Simulation summary

Calculations on a-Ca₂Y₂O₅ deposited on 4H-SiC with r2SCAN with hybrid band edges (remark: a learned potential made the glass) yield a valence-band offset ΔE_v (hole barrier) of 2.328 eV.
With r2SCAN with hybrid band edges, we obtain for amorphous B0.7Ca0.3O1.35 on 4H-SiC (remark: a learned potential made the glass) a valence-band offset ΔE_v (hole barrier) of 3.42 eV.